Calculated properties

We ran vdW-DF-cx on Hf substituting for V in a sheet of V2CdBr6 (1 in 10) (remark: doubtful) and found that its ionization potential is 3.86 eV.